Compound  Space group  Case  Theory  Remark  Isotropic ¹¹⁵In hyperfine coupling a [MHz]  Axial ¹¹⁵In hyperfine coupling b (A∥ = a + 2b) [MHz]
bixbyite diindium trioxide  -  Mg incorporated on the In sublattice, charge 0, spin 1/2, on the In site with 6 O at a mean 2.19 Å, about C2 symmetry, nucleus: In with 5 O at 2.12 to 2.21 Å, 2.51 Å from the atom with the most spin, mean of 2 alike  PBEsol on HSE06 geometries  a lower, rearranged state exists; the isotropic part lacks core polarization  -95.4  2.72
InGaZnO4  P2/m  F on O's site next to Li on Zn's site, Ga and Zn ordered in rows, charge +1, spin 1/2, on the O site with 3 In and 1 Zn at a mean 2.12 Å, about Cs symmetry, nucleus: In with 6 O at 2.14 to 2.24 Å, 4.58 Å from the atom with the most spin, mean of 2 alike  HSE06  the isotropic part lacks core polarization  -16.3  0.42
zinc-blende indium monophosphide  -  missing P atom, charge +2, spin 1/2, about C3v symmetry, nucleus: In with 3 P at 2.51 Å, 4.64 Å from the atom with the most spin  PBEsol on HSE06 geometries  this charge is never the stable one; the isotropic part lacks core polarization  44.1  33.1